Relaxed structures from a DFT study of SiH3CH3 adsorbed on Si-terminated MnP-type RhSi(011) (axes b < a < c) precovered with 8.8 CH3 per nm²

They can include metastable forms and reference structures, such as a clean host or a free molecule. Learned potentials proposed many of the starting structures, and made any amorphous part.

A slab (C15H48Rh48Si49), relaxed in rev-vdW-DF2 with the first 48 atoms held:
160
Lattice="13.2151 0 0 -5.5688 11.9845 0 0 0 27.5" pbc="T T F"
Si 12.645 1.027 6
Si 5.431 1.414 6
Si 7.949 4.023 6
Si 0.735 4.41 6
Si 3.253 7.019 6
Si 9.255 7.406 6
Si -1.443 10.016 6
Si 4.559 10.403 6
Rh 10.353 0.718 6.726
Rh 1.421 2.201 6.726
Rh 5.657 3.714 6.726
Rh 9.94 5.197 6.726
Rh 0.961 6.71 6.726
Rh 5.244 8.194 6.726
Rh -3.735 9.707 6.726
Rh 0.548 11.19 6.726
Rh 3.475 0.243 6.992
Rh 7.711 1.756 6.992
Rh -1.221 3.239 6.992
Rh 3.015 4.752 6.992
Rh 7.298 6.235 6.992
Rh -1.681 7.748 6.992
Rh 2.602 9.231 6.992
Rh 6.838 10.744 6.992
Si 3.701 2.543 7.718
Si 9.702 2.93 7.718
Si -0.995 5.539 7.718
Si 5.006 5.926 7.718
Si 7.524 8.535 7.718
Si 0.31 8.922 7.718
Si 2.828 11.531 7.718
Si -4.386 11.918 7.718
Si 0.161 2.173 8.795
Si 6.162 2.559 8.795
Si 8.68 5.169 8.795
Si 1.466 5.556 8.795
Si 3.984 8.165 8.795
Si -3.23 8.552 8.795
Si -0.712 11.161 8.795
Si 5.289 11.548 8.795
Rh 6.848 0.35 9.521
Rh 11.084 1.863 9.521
Rh 2.152 3.346 9.521
Rh 6.388 4.859 9.521
Rh -2.544 6.343 9.521
Rh 1.692 7.856 9.521
Rh 5.975 9.339 9.521
Rh -3.004 10.852 9.521
Rh 4.232 1.389 9.693
Rh 8.053 7.382 9.714
Rh -0.963 8.901 9.74
Rh 3.35 10.37 9.748
Rh 8.46 2.968 9.757
Rh -0.467 4.382 9.75
Rh 3.737 5.915 9.755
Rh 7.56 11.904 9.771
Si 1.943 1.077 10.45
Si 9.101 0.721 10.455
Si 4.406 3.717 10.46
Si 10.491 4.082 10.481
Si -0.284 6.71 10.475
Si 5.77 7.062 10.471
Si 8.238 9.693 10.501
Si 1.077 10.056 10.468
Si 11.597 0.769 11.649
Si 0.956 3.396 11.624
Si 9.439 6.352 11.649
Si 5.626 0.404 11.683
Si 6.908 3.787 11.688
Si 2.237 6.822 11.655
Si 4.787 9.379 11.661
Si -2.467 9.799 11.651
Rh 3.311 0.145 12.133
Rh 7.655 1.554 12.142
Rh 7.123 6.127 12.179
Rh -1.332 3.049 12.293
Rh 2.886 4.589 12.329
Rh -1.824 7.556 12.297
Rh 0.684 1.132 12.426
Rh 4.958 2.598 12.379
Rh 0.274 5.616 12.422
Rh 4.515 7.102 12.417
Rh 2.495 9.099 12.358
Rh -0.204 10.084 12.372
Rh 6.74 10.569 12.364
Rh 4.077 11.583 12.405
Rh 9.131 4.064 12.468
Rh 8.809 8.591 12.458
Si 9.772 1.894 13.321
Si 2.768 2.212 13.28
Si 5.175 4.896 13.279
Si -1.978 5.212 13.297
Si 0.453 7.94 13.291
Si 6.556 8.227 13.307
Si -4.147 10.953 13.276
Si 1.751 11.336 13.257
C -0.474 2.453 14.211
C -2.658 8.078 14.23
H 0.142 1.509 14.311
C 2.098 5.053 14.286
H 9.434 8.101 14.349
H 0.987 5.16 14.371
C 3.206 8.819 14.378
C 6.144 11.076 14.374
C 8.483 4.538 14.479
H -2.267 9.049 14.544
H 4.144 9.355 14.526
H 11.928 0.142 14.57
H 0.164 3.257 14.587
H 7.568 3.962 14.631
H 8.286 5.607 14.637
H 2.524 6.002 14.621
H 3.386 7.757 14.623
H 5.067 10.919 14.556
H 11.924 2.266 14.91
H 2.36 4.266 14.996
H -2.361 7.32 14.951
H 2.466 9.205 15.084
H 6.689 10.465 15.095
C 1.355 11.606 15.105
H 6.573 0.66 15.216
C 9.669 1.697 15.219
C 2.879 2.042 15.18
H 9.241 4.201 15.182
C 5.287 4.762 15.183
C -1.834 5.138 15.21
C 0.419 7.912 15.2
C 6.571 8.047 15.21
C -3.935 10.901 15.175
H 3.356 1.067 15.357
H 6.98 7.05 15.422
H -2.869 10.98 15.432
H 8.601 1.81 15.459
H 5.401 3.713 15.496
H -1.885 4.09 15.523
H -0.852 5.522 15.516
H 0.55 10.942 15.451
H 9.99 0.701 15.551
H 3.517 2.812 15.632
H 4.359 5.157 15.626
H 6.126 5.329 15.598
H 1.255 7.349 15.636
H -0.514 7.465 15.552
H 0.46 8.937 15.597
H -4.325 9.974 15.617
H -4.457 11.751 15.638
H 1.906 2.045 15.691
H 5.569 8.106 15.661
H 7.22 8.777 15.711
H 10.213 2.445 15.81
H -2.607 5.679 15.769
H 2.235 11.468 15.751
H 0.806 4.288 16.898
H -0.021 1.341 17.245
H 11.494 2.908 17.95
C 0.879 3.894 17.921
H 1.918 3.575 18.088
Si -0.313 2.467 18.185
H 0.658 4.716 18.617
H -0.211 1.946 19.58

A slab (C15H48Rh48Si49), relaxed in rev-vdW-DF2 with the first 48 atoms held:
160
Lattice="13.2151 0 0 -5.5688 11.9845 0 0 0 27.5" pbc="T T F"
Si 12.645 1.027 6
Si 5.431 1.414 6
Si 7.949 4.023 6
Si 0.735 4.41 6
Si 3.253 7.019 6
Si 9.255 7.406 6
Si -1.443 10.016 6
Si 4.559 10.403 6
Rh 10.353 0.718 6.726
Rh 1.421 2.201 6.726
Rh 5.657 3.714 6.726
Rh 9.94 5.197 6.726
Rh 0.961 6.71 6.726
Rh 5.244 8.194 6.726
Rh -3.735 9.707 6.726
Rh 0.548 11.19 6.726
Rh 3.475 0.243 6.992
Rh 7.711 1.756 6.992
Rh -1.221 3.239 6.992
Rh 3.015 4.752 6.992
Rh 7.298 6.235 6.992
Rh -1.681 7.748 6.992
Rh 2.602 9.231 6.992
Rh 6.838 10.744 6.992
Si 3.701 2.543 7.718
Si 9.702 2.93 7.718
Si -0.995 5.539 7.718
Si 5.006 5.926 7.718
Si 7.524 8.535 7.718
Si 0.31 8.922 7.718
Si 2.828 11.531 7.718
Si -4.386 11.918 7.718
Si 0.161 2.173 8.795
Si 6.162 2.559 8.795
Si 8.68 5.169 8.795
Si 1.466 5.556 8.795
Si 3.984 8.165 8.795
Si -3.23 8.552 8.795
Si -0.712 11.161 8.795
Si 5.289 11.548 8.795
Rh 6.848 0.35 9.521
Rh 11.084 1.863 9.521
Rh 2.152 3.346 9.521
Rh 6.388 4.859 9.521
Rh -2.544 6.343 9.521
Rh 1.692 7.856 9.521
Rh 5.975 9.339 9.521
Rh -3.004 10.852 9.521
Rh 4.235 1.39 9.697
Rh 8.041 7.372 9.738
Rh -0.963 8.916 9.69
Rh 7.554 11.904 9.745
Rh 8.435 2.916 9.752
Rh -0.472 4.381 9.758
Rh 3.737 5.907 9.762
Rh 3.35 10.372 9.751
Si 1.948 1.069 10.445
Si 9.106 0.717 10.477
Si 4.411 3.7 10.489
Si 10.464 4.066 10.489
Si -0.281 6.71 10.451
Si 5.765 7.066 10.477
Si 8.23 9.711 10.464
Si 1.074 10.058 10.458
Si 0.959 3.367 11.645
Si 6.93 3.806 11.634
Si 9.492 6.398 11.65
Si 2.238 6.787 11.631
Si 5.643 0.394 11.664
Si 11.617 0.814 11.662
Si 4.794 9.411 11.651
Si -2.449 9.781 11.681
Rh 3.33 0.134 12.129
Rh -1.709 7.569 12.13
Rh 7.591 1.61 12.308
Rh -1.313 3.088 12.349
Rh 2.89 4.578 12.334
Rh 7.203 6.071 12.315
Rh 2.499 9.046 12.319
Rh 6.75 10.604 12.349
Rh 0.709 1.092 12.397
Rh 4.974 2.615 12.44
Rh 9.23 4.118 12.432
Rh 0.295 5.604 12.42
Rh 4.532 7.115 12.427
Rh 8.786 8.581 12.377
Rh -0.178 10.094 12.372
Rh 4.071 11.601 12.418
Si 9.87 1.922 13.308
Si 2.741 2.194 13.288
Si 5.164 4.932 13.3
Si -1.975 5.35 13.271
Si 0.393 7.941 13.28
Si 6.546 8.289 13.291
Si -4.111 10.876 13.252
Si 1.792 11.254 13.281
C 6.833 2.136 14.264
C -0.533 2.815 14.345
C 2.088 5.101 14.281
C 8.034 5.72 14.273
C 3.235 8.526 14.286
H 5.734 1.981 14.413
H 8.497 4.713 14.42
H 0.98 5.259 14.359
H 3.892 7.62 14.359
C 6.252 11.15 14.372
H 11.929 0.242 14.502
H 7.073 3.174 14.502
H 0.386 3.383 14.484
H 8.804 6.468 14.48
H -0.312 1.762 14.584
H 2.547 6.032 14.623
H 5.211 10.885 14.63
H 3.833 9.36 14.665
H 7.308 1.495 15.004
H 2.295 4.304 14.999
H 7.25 5.798 15.023
H 2.413 8.319 14.976
H -1.278 3.171 15.058
C -3.729 10.608 15.101
H 6.919 10.642 15.073
C 9.857 1.782 15.217
C 2.71 1.938 15.185
C 5.087 4.809 15.212
C -2.116 5.477 15.176
C 0.155 7.915 15.175
C 6.428 8.23 15.197
H -2.633 10.581 15.21
C 1.544 11.196 15.171
H 3.284 1.012 15.347
H -0.927 7.792 15.319
H 0.52 11.504 15.433
H 9.285 0.895 15.513
H 4.379 4.014 15.466
H -2.541 6.448 15.465
H 6.066 7.249 15.52
H -4.129 9.649 15.462
H 1.688 10.165 15.505
H 1.692 1.773 15.566
H 10.46 4.687 15.594
H -1.119 5.396 15.635
H 4.702 5.743 15.649
H 5.746 8.984 15.603
H 10.852 1.684 15.661
H 9.368 2.666 15.659
H 6.036 4.563 15.702
H 0.666 7.088 15.69
H 7.419 8.388 15.65
H 0.436 8.859 15.655
H -4.117 11.415 15.739
H 2.246 11.814 15.747
H 3.171 2.728 15.792
H 5.6 2.182 16.96
H -1.152 11.36 17.262
H 6.795 1.237 17.876
C 5.799 1.7 17.928
Si 4.489 0.417 18.332
H 3.141 1.051 18.451
H 5.828 2.484 18.699
H -0.765 11.719 19.622

A slab (C15H48Rh48Si49), relaxed in rev-vdW-DF2 with the first 48 atoms held:
160
Lattice="13.2151 0 0 -5.5688 11.9845 0 0 0 27.5" pbc="T T F"
Si 12.645 1.027 6
Si 5.431 1.414 6
Si 7.949 4.023 6
Si 0.735 4.41 6
Si 3.253 7.019 6
Si 9.255 7.406 6
Si -1.443 10.016 6
Si 4.559 10.403 6
Rh 10.353 0.718 6.726
Rh 1.421 2.201 6.726
Rh 5.657 3.714 6.726
Rh 9.94 5.197 6.726
Rh 0.961 6.71 6.726
Rh 5.244 8.194 6.726
Rh -3.735 9.707 6.726
Rh 0.548 11.19 6.726
Rh 3.475 0.243 6.992
Rh 7.711 1.756 6.992
Rh -1.221 3.239 6.992
Rh 3.015 4.752 6.992
Rh 7.298 6.235 6.992
Rh -1.681 7.748 6.992
Rh 2.602 9.231 6.992
Rh 6.838 10.744 6.992
Si 3.701 2.543 7.718
Si 9.702 2.93 7.718
Si -0.995 5.539 7.718
Si 5.006 5.926 7.718
Si 7.524 8.535 7.718
Si 0.31 8.922 7.718
Si 2.828 11.531 7.718
Si -4.386 11.918 7.718
Si 0.161 2.173 8.795
Si 6.162 2.559 8.795
Si 8.68 5.169 8.795
Si 1.466 5.556 8.795
Si 3.984 8.165 8.795
Si -3.23 8.552 8.795
Si -0.712 11.161 8.795
Si 5.289 11.548 8.795
Rh 6.848 0.35 9.521
Rh 11.084 1.863 9.521
Rh 2.152 3.346 9.521
Rh 6.388 4.859 9.521
Rh -2.544 6.343 9.521
Rh 1.692 7.856 9.521
Rh 5.975 9.339 9.521
Rh -3.004 10.852 9.521
Rh 4.232 1.389 9.694
Rh -0.467 4.381 9.75
Rh 8.053 7.382 9.713
Rh -0.963 8.901 9.74
Rh 3.35 10.37 9.747
Rh 8.46 2.968 9.758
Rh 3.736 5.914 9.754
Rh 7.56 11.904 9.77
Si 1.943 1.077 10.449
Si 9.101 0.721 10.454
Si 4.405 3.716 10.461
Si 10.491 4.081 10.482
Si -0.284 6.71 10.473
Si 5.77 7.062 10.47
Si 8.238 9.692 10.501
Si 1.076 10.056 10.467
Si 11.596 0.769 11.647
Si 0.957 3.395 11.624
Si 9.439 6.352 11.649
Si 5.624 0.405 11.684
Si 6.907 3.786 11.689
Si 2.236 6.82 11.654
Si 4.786 9.378 11.661
Si -2.468 9.799 11.652
Rh 3.309 0.145 12.135
Rh 7.654 1.554 12.141
Rh 7.123 6.127 12.177
Rh -1.332 3.048 12.295
Rh 2.886 4.588 12.331
Rh -1.825 7.555 12.296
Rh 0.683 1.132 12.425
Rh 4.956 2.598 12.38
Rh 0.274 5.614 12.419
Rh 4.513 7.1 12.414
Rh 2.494 9.1 12.354
Rh -0.205 10.085 12.371
Rh 6.737 10.569 12.362
Rh 4.076 11.584 12.405
Rh 9.131 4.066 12.468
Rh 8.807 8.59 12.46
Si 9.77 1.895 13.321
Si 2.766 2.213 13.283
Si 5.175 4.896 13.279
Si -1.974 5.209 13.299
Si 0.455 7.939 13.283
Si 6.552 8.227 13.304
Si -4.15 10.953 13.274
Si 1.751 11.336 13.256
C -0.471 2.448 14.213
C -2.659 8.077 14.228
H 0.149 1.507 14.308
C 2.102 5.056 14.289
H 0.992 5.163 14.374
H 9.432 8.102 14.352
C 3.201 8.824 14.376
C 6.134 11.082 14.368
C 8.49 4.555 14.477
H -2.265 9.048 14.539
H 4.141 9.356 14.526
H 5.056 10.924 14.548
H 11.916 0.149 14.559
H 0.162 3.254 14.591
H 7.576 3.978 14.633
H 8.293 5.624 14.632
H 2.529 6.008 14.617
H 3.377 7.762 14.622
H 11.928 2.257 14.912
H -2.362 7.317 14.948
H 2.364 4.275 15.006
H 2.462 9.213 15.081
H 6.677 10.473 15.091
C 1.356 11.605 15.105
H 6.562 0.655 15.214
C 9.663 1.703 15.221
C 2.87 2.05 15.184
H 9.249 4.222 15.183
C 5.296 4.765 15.182
C -1.821 5.132 15.211
C 0.419 7.907 15.191
C 6.548 8.042 15.204
C -3.951 10.896 15.176
H 3.302 1.057 15.372
H 7.008 7.067 15.419
H -2.885 10.96 15.441
H 8.596 1.826 15.459
H 5.427 3.719 15.495
H -1.887 4.084 15.524
H -0.83 5.497 15.514
H -0.506 7.436 15.535
H 0.56 10.932 15.454
H 9.975 0.706 15.555
H 3.545 2.795 15.623
H 4.363 5.146 15.627
H 6.127 5.347 15.593
H 1.264 7.36 15.627
H 5.536 8.043 15.636
H 0.435 8.93 15.593
H -4.359 9.974 15.612
H -4.463 11.753 15.637
H 1.9 2.107 15.701
H 7.146 8.8 15.726
H 2.239 11.478 15.749
H 10.213 2.451 15.809
H -2.584 5.686 15.771
H 9.028 6.74 17.085
H -2.089 8.995 17.105
H -1.409 7.625 18.015
C -2.174 8.415 18.035
Si 9.319 7.688 18.205
H 8.286 8.767 18.171
H -1.95 9.085 18.877
H 9.182 6.943 19.491

A slab (C15H48Rh48Si49), relaxed in rev-vdW-DF2 with the first 48 atoms held:
160
Lattice="13.2151 0 0 -5.5688 11.9845 0 0 0 27.5" pbc="T T F"
Si 12.645 1.027 6
Si 5.431 1.414 6
Si 7.949 4.023 6
Si 0.735 4.41 6
Si 3.253 7.019 6
Si 9.255 7.406 6
Si -1.443 10.016 6
Si 4.559 10.403 6
Rh 10.353 0.718 6.726
Rh 1.421 2.201 6.726
Rh 5.657 3.714 6.726
Rh 9.94 5.197 6.726
Rh 0.961 6.71 6.726
Rh 5.244 8.194 6.726
Rh -3.735 9.707 6.726
Rh 0.548 11.19 6.726
Rh 3.475 0.243 6.992
Rh 7.711 1.756 6.992
Rh -1.221 3.239 6.992
Rh 3.015 4.752 6.992
Rh 7.298 6.235 6.992
Rh -1.681 7.748 6.992
Rh 2.602 9.231 6.992
Rh 6.838 10.744 6.992
Si 3.701 2.543 7.718
Si 9.702 2.93 7.718
Si -0.995 5.539 7.718
Si 5.006 5.926 7.718
Si 7.524 8.535 7.718
Si 0.31 8.922 7.718
Si 2.828 11.531 7.718
Si -4.386 11.918 7.718
Si 0.161 2.173 8.795
Si 6.162 2.559 8.795
Si 8.68 5.169 8.795
Si 1.466 5.556 8.795
Si 3.984 8.165 8.795
Si -3.23 8.552 8.795
Si -0.712 11.161 8.795
Si 5.289 11.548 8.795
Rh 6.848 0.35 9.521
Rh 11.084 1.863 9.521
Rh 2.152 3.346 9.521
Rh 6.388 4.859 9.521
Rh -2.544 6.343 9.521
Rh 1.692 7.856 9.521
Rh 5.975 9.339 9.521
Rh -3.004 10.852 9.521
Rh 4.232 1.387 9.689
Rh 8.431 2.928 9.696
Rh -0.962 8.9 9.74
Rh 3.352 10.369 9.747
Rh -0.477 4.381 9.762
Rh 3.735 5.91 9.752
Rh 8.046 7.381 9.755
Rh 7.559 11.905 9.76
Si 9.105 0.718 10.445
Si 1.944 1.076 10.448
Si 4.409 3.715 10.459
Si 10.451 4.061 10.489
Si -0.28 6.706 10.481
Si 5.768 7.062 10.479
Si 8.234 9.705 10.49
Si 1.078 10.058 10.465
Si 11.604 0.788 11.641
Si 0.955 3.397 11.628
Si 9.484 6.388 11.63
Si 5.643 0.406 11.68
Si 6.936 3.788 11.664
Si 2.255 6.818 11.653
Si 4.796 9.381 11.661
Si -2.454 9.807 11.651
Rh 3.324 0.144 12.127
Rh 7.675 1.582 12.127
Rh -1.324 3.049 12.324
Rh 2.89 4.581 12.325
Rh 7.214 6.064 12.312
Rh -1.796 7.588 12.312
Rh 2.512 9.094 12.349
Rh 6.739 10.594 12.348
Rh 0.697 1.134 12.42
Rh 4.971 2.596 12.372
Rh 9.235 4.119 12.445
Rh 0.286 5.616 12.438
Rh 4.545 7.083 12.422
Rh 8.804 8.607 12.437
Rh -0.182 10.091 12.378
Rh 4.081 11.595 12.405
Si 9.787 1.917 13.29
Si 2.78 2.203 13.28
Si 5.192 4.869 13.286
Si -1.956 5.252 13.306
Si 0.489 7.943 13.292
Si 6.541 8.263 13.31
Si -4.145 10.954 13.262
Si 1.769 11.345 13.251
H 0.138 1.574 14.336
C -0.503 2.495 14.26
C 2.09 5.021 14.288
C 8.008 5.599 14.27
C -2.538 8.142 14.26
C 6.155 11.178 14.344
H 8.352 4.544 14.419
H 0.99 5.237 14.364
H -3.652 8.231 14.369
C 3.214 8.849 14.372
H 11.866 0.264 14.486
H 8.834 6.271 14.503
H -2.115 9.112 14.54
H 4.146 9.396 14.506
H 0.115 3.315 14.633
H 3.406 7.791 14.626
H 5.102 10.949 14.581
H 2.597 5.91 14.674
H 11.898 2.293 14.962
H 2.243 4.184 14.974
H 7.224 5.745 15.01
H -2.253 7.395 15
H 2.475 9.238 15.077
H 6.783 10.644 15.058
C 1.383 11.604 15.102
H 6.515 0.626 15.207
C 9.583 1.848 15.191
C 2.854 1.97 15.176
C 5.239 4.613 15.178
C -1.988 5.148 15.22
C 0.483 7.874 15.199
C 6.418 8.19 15.22
C -3.971 10.877 15.165
H 3.212 0.941 15.316
H 8.495 1.833 15.354
H 5.948 3.811 15.439
H -2.909 10.893 15.446
H 11.24 4.09 15.496
H 4.24 4.31 15.503
H 5.875 7.285 15.513
H 0.643 10.88 15.472
H 10.007 0.94 15.644
H -0.398 7.332 15.552
H 1.373 7.382 15.608
H 0.432 8.889 15.62
H -4.424 9.965 15.582
H -4.456 11.75 15.626
H 1.886 2.072 15.689
H 3.582 2.631 15.66
H 9.981 2.725 15.717
H -1.093 5.602 15.667
H 10.339 5.597 15.683
H 7.425 8.142 15.665
H 5.888 9.038 15.663
H 2.282 11.547 15.733
H 5.502 5.505 15.76
H -1.189 10.197 17.108
H -2.582 8.241 17.42
Si -1.956 9.405 18.117
H -3.973 10.857 18.189
C -3.264 10.473 18.935
H -0.987 8.881 19.126
H -2.805 11.333 19.444
H -3.83 9.899 19.682

A slab (C15H48Rh48Si49), relaxed in rev-vdW-DF2 with the first 48 atoms held:
160
Lattice="13.2151 0 0 -5.5688 11.9845 0 0 0 27.5" pbc="T T F"
Si 12.645 1.027 6
Si 5.431 1.414 6
Si 7.949 4.023 6
Si 0.735 4.41 6
Si 3.253 7.019 6
Si 9.255 7.406 6
Si -1.443 10.016 6
Si 4.559 10.403 6
Rh 10.353 0.718 6.726
Rh 1.421 2.201 6.726
Rh 5.657 3.714 6.726
Rh 9.94 5.197 6.726
Rh 0.961 6.71 6.726
Rh 5.244 8.194 6.726
Rh -3.735 9.707 6.726
Rh 0.548 11.19 6.726
Rh 3.475 0.243 6.992
Rh 7.711 1.756 6.992
Rh -1.221 3.239 6.992
Rh 3.015 4.752 6.992
Rh 7.298 6.235 6.992
Rh -1.681 7.748 6.992
Rh 2.602 9.231 6.992
Rh 6.838 10.744 6.992
Si 3.701 2.543 7.718
Si 9.702 2.93 7.718
Si -0.995 5.539 7.718
Si 5.006 5.926 7.718
Si 7.524 8.535 7.718
Si 0.31 8.922 7.718
Si 2.828 11.531 7.718
Si -4.386 11.918 7.718
Si 0.161 2.173 8.795
Si 6.162 2.559 8.795
Si 8.68 5.169 8.795
Si 1.466 5.556 8.795
Si 3.984 8.165 8.795
Si -3.23 8.552 8.795
Si -0.712 11.161 8.795
Si 5.289 11.548 8.795
Rh 6.848 0.35 9.521
Rh 11.084 1.863 9.521
Rh 2.152 3.346 9.521
Rh 6.388 4.859 9.521
Rh -2.544 6.343 9.521
Rh 1.692 7.856 9.521
Rh 5.975 9.339 9.521
Rh -3.004 10.852 9.521
Rh 4.232 1.389 9.693
Rh 8.053 7.381 9.714
Rh -0.963 8.901 9.74
Rh 3.35 10.369 9.747
Rh 8.46 2.968 9.757
Rh -0.467 4.381 9.751
Rh 3.737 5.915 9.755
Rh 7.56 11.904 9.77
Si 1.943 1.077 10.449
Si 9.101 0.722 10.454
Si 4.405 3.716 10.461
Si 10.491 4.082 10.482
Si -0.284 6.709 10.475
Si 5.77 7.062 10.471
Si 8.239 9.693 10.499
Si 1.076 10.056 10.469
Si 11.596 0.768 11.648
Si 0.957 3.396 11.624
Si 9.439 6.351 11.649
Si 5.625 0.404 11.684
Si 6.907 3.786 11.689
Si 2.236 6.821 11.655
Si 4.785 9.379 11.66
Si -2.467 9.799 11.651
Rh 3.31 0.146 12.134
Rh 7.654 1.554 12.141
Rh 7.122 6.126 12.18
Rh -1.333 3.048 12.294
Rh 2.886 4.589 12.332
Rh -1.824 7.555 12.297
Rh 0.683 1.132 12.425
Rh 4.956 2.598 12.381
Rh 0.274 5.614 12.422
Rh 4.514 7.102 12.418
Rh 2.493 9.098 12.357
Rh -0.204 10.085 12.373
Rh 6.74 10.567 12.357
Rh 4.076 11.583 12.403
Rh 9.131 4.066 12.467
Rh 8.808 8.59 12.456
Si 9.771 1.894 13.317
Si 2.765 2.213 13.284
Si 5.174 4.896 13.28
Si -1.975 5.209 13.301
Si 0.452 7.939 13.29
Si 6.553 8.228 13.302
Si -4.146 10.953 13.271
Si 1.751 11.336 13.258
C -0.475 2.442 14.211
C -2.66 8.073 14.231
H 0.147 1.502 14.306
C 2.101 5.058 14.289
H 9.431 8.098 14.348
H 0.99 5.159 14.375
C 3.2 8.824 14.379
C 6.156 11.067 14.368
C 8.486 4.544 14.478
H -2.268 9.042 14.546
H 4.129 9.374 14.529
H 11.93 0.135 14.565
H 0.157 3.248 14.594
H 7.575 3.961 14.631
H 8.282 5.611 14.638
H 2.522 6.013 14.616
H 3.396 7.764 14.622
H 5.083 10.899 14.563
H 11.925 2.245 14.91
H 2.366 4.279 15.007
H -2.366 7.313 14.951
H 2.454 9.198 15.085
H 6.715 10.459 15.082
C 1.36 11.604 15.107
H 6.578 0.658 15.22
C 9.658 1.694 15.214
C 2.859 2.05 15.187
H 9.246 4.211 15.181
C 5.289 4.758 15.183
C -1.825 5.127 15.214
C 0.414 7.911 15.199
C 6.564 8.068 15.208
C -3.931 10.9 15.17
H 3.305 1.064 15.376
H 6.863 7.037 15.436
H -2.864 10.98 15.425
H 9.945 0.685 15.534
H 8.593 1.837 15.452
H 5.368 3.706 15.494
H -1.892 4.078 15.524
H -0.835 5.492 15.519
H -0.514 7.45 15.547
H 0.556 10.939 15.454
H 3.519 2.804 15.634
H 4.378 5.186 15.63
H 6.15 5.292 15.595
H 1.256 7.359 15.636
H 0.439 8.936 15.595
H -4.313 9.968 15.608
H -4.455 11.746 15.637
H 1.885 2.091 15.696
H 5.585 8.251 15.673
H 7.302 8.733 15.677
H 10.226 2.419 15.813
H -2.587 5.68 15.777
H 2.242 11.465 15.751
H 12.292 0.677 17.217
H 4.95 11.014 17.383
H 7.74 9.826 17.834
Si 6.077 11.661 18.121
C 7.322 10.376 18.689
H 8.156 10.849 19.227
H 11.076 0.41 19.291
H 6.851 9.646 19.363

A slab (C14H42Rh48Si48), relaxed in rev-vdW-DF2 with the first 48 atoms held:
152
Lattice="13.2151 0 0 -5.5688 11.9845 0 0 0 27.5" pbc="T T F"
Si 12.645 1.027 6
Si 5.431 1.414 6
Si 7.949 4.023 6
Si 0.735 4.41 6
Si 3.253 7.019 6
Si 9.255 7.406 6
Si -1.443 10.016 6
Si 4.559 10.403 6
Rh 10.353 0.718 6.726
Rh 1.421 2.201 6.726
Rh 5.657 3.714 6.726
Rh 9.94 5.197 6.726
Rh 0.961 6.71 6.726
Rh 5.244 8.194 6.726
Rh -3.735 9.707 6.726
Rh 0.548 11.19 6.726
Rh 3.475 0.243 6.992
Rh 7.711 1.756 6.992
Rh -1.221 3.239 6.992
Rh 3.015 4.752 6.992
Rh 7.298 6.235 6.992
Rh -1.681 7.748 6.992
Rh 2.602 9.231 6.992
Rh 6.838 10.744 6.992
Si 3.701 2.543 7.718
Si 9.702 2.93 7.718
Si -0.995 5.539 7.718
Si 5.006 5.926 7.718
Si 7.524 8.535 7.718
Si 0.31 8.922 7.718
Si 2.828 11.531 7.718
Si -4.386 11.918 7.718
Si 0.161 2.173 8.795
Si 6.162 2.559 8.795
Si 8.68 5.169 8.795
Si 1.466 5.556 8.795
Si 3.984 8.165 8.795
Si -3.23 8.552 8.795
Si -0.712 11.161 8.795
Si 5.289 11.548 8.795
Rh 6.848 0.35 9.521
Rh 11.084 1.863 9.521
Rh 2.152 3.346 9.521
Rh 6.388 4.859 9.521
Rh -2.544 6.343 9.521
Rh 1.692 7.856 9.521
Rh 5.975 9.339 9.521
Rh -3.004 10.852 9.521
Rh 4.235 1.39 9.695
Rh 8.04 7.371 9.741
Rh -0.962 8.916 9.689
Rh 7.555 11.904 9.747
Rh 8.436 2.917 9.755
Rh -0.472 4.381 9.761
Rh 3.738 5.908 9.762
Rh 3.35 10.372 9.752
Si 1.947 1.069 10.445
Si -0.28 6.71 10.448
Si 9.107 0.716 10.479
Si 4.411 3.7 10.488
Si 10.464 4.067 10.491
Si 5.763 7.066 10.483
Si 8.231 9.711 10.464
Si 1.075 10.058 10.458
Si 0.955 3.365 11.641
Si 6.929 3.802 11.63
Si 2.242 6.792 11.627
Si 5.644 0.396 11.663
Si 11.619 0.814 11.661
Si 9.491 6.401 11.652
Si 4.798 9.412 11.653
Si -2.445 9.783 11.679
Rh 3.333 0.138 12.127
Rh -1.706 7.569 12.127
Rh 7.591 1.607 12.311
Rh 2.885 4.579 12.32
Rh 7.201 6.061 12.317
Rh 2.502 9.046 12.324
Rh 6.753 10.604 12.349
Rh 0.713 1.097 12.405
Rh 4.975 2.621 12.444
Rh -1.316 3.086 12.35
Rh 9.228 4.122 12.439
Rh 0.297 5.604 12.421
Rh 4.537 7.121 12.44
Rh 8.792 8.581 12.377
Rh -0.176 10.097 12.371
Rh 4.073 11.6 12.421
Si -4.108 10.879 13.25
Si 9.87 1.923 13.309
Si 2.747 2.194 13.289
Si 5.146 4.933 13.306
Si -1.971 5.355 13.269
Si 0.392 7.944 13.278
Si 6.564 8.285 13.293
Si 1.793 11.254 13.285
C 6.836 2.127 14.268
C -0.542 2.802 14.347
C 2.023 5.091 14.251
H 0.917 5.283 14.33
C 8.011 5.605 14.267
C 3.24 8.503 14.286
H 5.735 1.988 14.417
H 8.575 4.639 14.366
H 3.896 7.593 14.364
C 6.234 11.135 14.372
H 11.902 0.227 14.506
H 7.091 3.161 14.501
H 0.371 3.378 14.487
H -0.311 1.749 14.585
H 2.505 5.998 14.625
H 8.702 6.402 14.556
H 5.196 10.859 14.627
H 3.837 9.335 14.671
H 7.302 1.481 15.009
H 2.183 4.268 14.952
H 7.213 5.527 15.003
H 2.416 8.293 14.973
H -1.289 3.152 15.06
C -3.702 10.639 15.1
H 6.901 10.632 15.077
C 9.856 1.775 15.218
C 2.775 1.989 15.191
C 5.059 4.861 15.22
C -2.121 5.483 15.173
C 0.152 7.915 15.173
C 6.516 8.249 15.201
H -2.606 10.676 15.2
C 1.542 11.187 15.177
H -0.93 7.795 15.315
H 3.22 0.997 15.359
H 0.516 11.488 15.439
H 9.272 0.894 15.509
H 4.068 4.489 15.495
H -2.564 6.448 15.455
H -4.039 9.66 15.469
H 1.694 10.155 15.503
H 1.774 1.994 15.649
H 10.466 4.684 15.591
H -1.127 5.42 15.638
H 6.41 7.221 15.553
H 7.456 8.641 15.617
H 5.691 8.84 15.616
H 10.849 1.66 15.662
H 3.406 2.723 15.708
H 9.38 2.662 15.665
H 5.8 4.192 15.678
H 5.158 5.857 15.672
H 0.66 7.087 15.688
H 0.437 8.858 15.654
H -4.137 11.427 15.732
H 2.239 11.805 15.76
